First-principles data

r2SCAN+U predicts that YMn3(BO3)4 (R3, #146) has a phonon cut-off frequency ν_max of 1425 cm⁻¹, a highest LO phonon frequency at Γ of 1421 cm⁻¹, an average phonon wavenumber of 528 cm⁻¹, a θD (from mean phonon frequency) of 1014 K, a widest gap in the phonon density of states of 201 cm⁻¹ and a zero-point energy of 98.3 meV atom⁻¹.
r2SCAN meta-GGA predicts that zinc(II) nitrate (R-3, #148) has a phonon cut-off frequency ν_max of 1485 cm⁻¹, a highest LO phonon frequency at Γ of 1485 cm⁻¹, an average phonon wavenumber of 561 cm⁻¹, a θD (from mean phonon frequency) of 1076 K, a widest gap in the phonon density of states of 424 cm⁻¹ and a zero-point energy of 104.3 meV atom⁻¹.
r2SCAN meta-GGA gives La2InO2 (I4/mmm) (remark: may be too low, without LO-TO splitting) a phonon cut-off frequency ν_max of 506 cm⁻¹.
r2SCAN meta-GGA predicts that Ag2HgSiSe2S2 (C2, #5) has a phonon cut-off frequency ν_max of 524 cm⁻¹, a highest LO phonon frequency at Γ of 524 cm⁻¹, an average phonon wavenumber of 169 cm⁻¹, a θD (from mean phonon frequency) of 324 K, a widest gap in the phonon density of states of 83 cm⁻¹ and a zero-point energy of 31.4 meV atom⁻¹.